First-principles data

Crystal & Space group & Case & Method & Remark & Result \\
\hline
monoclinic Ta$_{2}$PtPd$_{4}$ & C2/m, monoclinic & - & PBEsol & - & density of states N(E) averaged over approximately E$_{F}$ ± 0.2 eV 0.532 states/eV per atom \\
tetragonal BaZnIn$_{3}$ & I4mm, tetragonal & - & SCAN+rVV10 & - & density of states N(E) averaged over approximately E$_{F}$ ± 0.2 eV 0.345 states/eV per atom \\
Ti3RuZn2 & - & (101) film, about 9 Å thick ({310} on the underlying cubic axes), with Zr for the outermost Ti & r²SCAN & - & density of states N(E) averaged over approximately E$_{F}$ ± 0.2 eV 0.528 states/eV per atom; spin polarization around the Fermi energy -26.34 % \\
Sc4IrCu2In & R-3m & (11-20) surface, 4.6 Å film & r²SCAN & - & density of states N(E) averaged over approximately E$_{F}$ ± 0.2 eV 0.885 states/eV per atom \\
monoclinic PdGeBi & C2/m, monoclinic & (001) surface, film thickness 15.0 Å & optPBE-vdW & - & density of states N(E) averaged over approximately E$_{F}$ ± 0.2 eV 0.445 states/eV per atom \\
hexagonal LaNiIn & P$\bar{6}$2m, hexagonal & (10$\bar{1}$0) surface, film thickness 19.2 Å & HISS & - & density of states N(E) averaged over approximately E$_{F}$ ± 0.2 eV 0.638 states/eV per atom \\
rhombohedral ordered ScP$_{0.5}$As$_{0.5}$ & R$\bar{3}$m, rhombohedral & - & PBEsol & - & density of states N(E) averaged over approximately E$_{F}$ ± 0.2 eV 0.142 states/eV per atom \\
rhombohedral TiCoSi$_{4}$ & R$\bar{3}$m, rhombohedral & - & optB86b-vdW & - & density of states N(E) averaged over approximately E$_{F}$ ± 0.2 eV 0.320 states/eV per atom \\
tetragonal Li$_{2}$CuSn$_{2}$ & I4$_{1}$/amd, tetragonal & (001) surface, film thickness 9.6 Å & PBEsol & - & density of states N(E) averaged over approximately E$_{F}$ ± 0.2 eV 0.512 states/eV per atom \\
orthorhombic Ba$_{2}$GaSe & Cmcm, orthorhombic & (001) surface, film thickness 9.1 Å & vdW-DF-cx & - & density of states N(E) averaged over approximately E$_{F}$ ± 0.2 eV 0.366 states/eV per atom \\
YNi2Zn & Pmma & (001) surface, 13.0 Å film & r²SCAN & - & density of states N(E) averaged over approximately E$_{F}$ ± 0.2 eV 0.609 states/eV per atom \\
tetragonal BaMgAu$_{2}$Ga & I$\bar{4}$m2, tetragonal & (100) surface, film thickness 6.6 Å & r²SCAN+SOC & doubtful & density of states N(E) averaged over approximately E$_{F}$ ± 0.2 eV 0.448 states/eV per atom \\
orthorhombic CoPt$_{3}$Cu$_{2}$ & Pmm2, orthorhombic & (110) surface, film thickness 6.5 Å & r²SCAN & - & density of states N(E) averaged over approximately E$_{F}$ ± 0.2 eV 0.728 states/eV per atom; spin polarization around the Fermi energy -39.59 %; maximum local spin moment 2.254 μ_B \\
PtAu4Cu5 & P4/mmm & (110) surface, 7.9 Å film & r²SCAN & doubtful & density of states N(E) averaged over approximately E$_{F}$ ± 0.2 eV 0.346 states/eV per atom \\
tetragonal TaRh & P4/mmm, tetragonal & - & HSE06 & - & density of states N(E) averaged over approximately E$_{F}$ ± 0.2 eV 0.638 states/eV per atom; mean magnitude of the group velocity on the Fermi surface 7.303 10⁵ m/s \\
tetragonal W$_{4}$Cr$_{5}$ & I4/mmm, tetragonal & (110) surface, film thickness 12.6 Å & r²SCAN+rVV10 & - & density of states N(E) averaged over approximately E$_{F}$ ± 0.2 eV 0.708 states/eV per atom \\
monoclinic yttrium monocarbide & C2/m, monoclinic & - & vdW-DF-cx & - & density of states N(E) averaged over approximately E$_{F}$ ± 0.2 eV 0.588 states/eV per atom \\
tetragonal ZrBi & P4/nmm, tetragonal & (101) surface, film thickness 13.4 Å & r²SCAN & - & density of states N(E) averaged over approximately E$_{F}$ ± 0.2 eV 0.634 states/eV per atom \\
tetragonal YTi$_{2}$Co$_{2}$ & I4/mmm, tetragonal & (100) surface, film thickness 16.4 Å & BEEF-vdW & - & density of states N(E) averaged over approximately E$_{F}$ ± 0.2 eV 1.028 states/eV per atom \\
hexagonal Laves phase ZrV$_{2}$ & - & (10$\bar{1}$0) surface, film thickness 13.4 Å & HSE12s & - & density of states N(E) averaged over approximately E$_{F}$ ± 0.2 eV 1.170 states/eV per atom \\
tetragonal ScTi$_{2}$Ga$_{4}$ & I4/mmm, tetragonal & (101) surface, film thickness 4.2 Å & r²SCAN & - & density of states N(E) averaged over approximately E$_{F}$ ± 0.2 eV 1.498 states/eV per atom \\
Fe7Ni2 & - & (0001) film, about 7 Å thick ({111} on the underlying cubic axes), with Mn for the outermost Fe & optPBE-vdW & - & density of states N(E) averaged over approximately E$_{F}$ ± 0.2 eV 1.273 states/eV per atom; spin polarization around the Fermi energy -63.92 %; maximum local spin moment 3.907 μ_B \\
AuGa & P63/mmc & - & HSEsol & - & density of states N(E) averaged over approximately E$_{F}$ ± 0.2 eV 0.286 states/eV per atom; mean magnitude of the group velocity on the Fermi surface 12.28 10⁵ m/s \\
tetragonal ZrCo$_{2}$Ni$_{4}$ & I4/mmm, tetragonal & (101) surface, film thickness 3.7 Å & HSE06 & - & density of states N(E) averaged over approximately E$_{F}$ ± 0.2 eV 0.426 states/eV per atom; spin polarization around the Fermi energy -0.68 %; maximum local spin moment 2.304 μ_B \\
tetragonal Ag$_{9}$Cu & P4/mmm, tetragonal & (110) surface, film thickness 8.1 Å & PBEsol & - & density of states N(E) averaged over approximately E$_{F}$ ± 0.2 eV 0.302 states/eV per atom \\
tetragonal Pt$_{4}$Cu$_{3}$ & I4/mmm, tetragonal & - & r²SCAN & - & density of states N(E) averaged over approximately E$_{F}$ ± 0.2 eV 0.967 states/eV per atom \\
tetragonal CaGa$_{4}$ & I4/mmm, tetragonal & (100) surface, film thickness 8.6 Å & BEEF-vdW & - & density of states N(E) averaged over approximately E$_{F}$ ± 0.2 eV 0.405 states/eV per atom \\
orthorhombic ZrGa$_{2}$ & Cmmm, orthorhombic & (010) surface, film thickness 12.8 Å & AM05 & doubtful: the k-mesh, or the interpolation on it, may be too coarse & density of states N(E) averaged over approximately E$_{F}$ ± 0.2 eV 0.352 states/eV per atom \\
Mg2Ir3Zn6 & C2/m & (001) surface, 9.5 Å film & optB86b-vdW & - & density of states N(E) averaged over approximately E$_{F}$ ± 0.2 eV 0.380 states/eV per atom \\
tetragonal SrIrBN & P4/nmm, tetragonal & (100) surface, film thickness 5.6 Å & HSE12 & - & density of states N(E) averaged over approximately E$_{F}$ ± 0.2 eV 0.240 states/eV per atom \\
orthorhombic ZrAuGa & Pnma, orthorhombic & (010) surface, film thickness 8.0 Å & r²SCAN & - & density of states N(E) averaged over approximately E$_{F}$ ± 0.2 eV 0.837 states/eV per atom \\
Zr$_{2}$PbC MAX phase & - & (11$\bar{2}$0) surface, film thickness 5.1 Å & PBEsol & doubtful & density of states N(E) averaged over approximately E$_{F}$ ± 0.2 eV 0.674 states/eV per atom \\